{"compound": "Rb2AuI", "space_group": "#123", "method": "HSE06", "calculated smallest valence-to-conduction band separation at the same k-point [eV]": 2.87}
{"compound": "Sr3Mo4O13", "space_group": "#139", "method": "r2SCAN", "density ρ [g/cm3]": 5.58, "decomposition energy (negative if stable) [meV atom⁻¹]": 126, "cohesive energy (E_coh) [eV atom⁻¹]": 5.78, "total DOS at the Fermi energy [per eV per atom]": 0.17}
{"compound": "ordered Sr0.5Ca0.5O", "space_group": "#141", "system": "gap: HSE06", "method": "the Bethe-Salpeter equation (on r²SCAN's bands, from HSE06's gap)", "first bright exciton energy (based on the HSE06 gap) [eV]": 4.50}
{"compound": "LiMnP", "space_group": "Pnma", "lab value": "LiMnP (LiMnP type, P4/nmm): density 3.05 g/cm³ (measured density)", "method": "r2SCAN", "density ρ [g/cm3]": 3.17, "decomposition energy (negative if stable) [meV atom⁻¹]": 38, "cohesive energy (E_coh) [eV atom⁻¹]": 3.46}
{"compound": "BaU2O7", "space_group": "I4/mmm", "lab value": "BaU2O7 (I41/amd): formation enthalpy -3237.2 kJ/mol (298.15 K, solution calorimetry)", "method": "r2SCAN", "ΔH_f [eV atom⁻¹]": -3.23}
{"compound": "Cr2OCl2", "space_group": "#12", "method": "r²SCAN+U", "cell volume per atom [A^3/atom]": 19.1}
{"compound": "MnWO4", "space_group": "#109", "lab value": "MnWO4 (P2/c): formation enthalpy -1305.4 kJ/mol (298 K)", "method": "PBE+U", "ΔH_f [eV atom⁻¹]": -2.15}
{"compound": "MnPdF4", "space_group": "#31", "method": "r²SCAN+U", "calculated band gap E_g [eV]": 1.55}
{"compound": "Ti3Zn2B5", "space_group": "R-3m", "method": "PBE", "ΔH_f [eV atom⁻¹]": -0.81}
{"compound": "KTlO2", "space_group": "#166", "method": "r²SCAN+rVV10", "density ρ [g/cm3]": 7.39, "cohesive energy (E_coh) [eV atom⁻¹]": 3.49}
{"compound": "NiBe2B2", "space_group": "#139", "method": "r2SCAN", "bulk modulus B_0 [GPa]": 180}
{"compound": "Os6Be4Si5", "space_group": "#69", "method": "r2SCAN", "ΔH_f [eV atom⁻¹]": -0.41}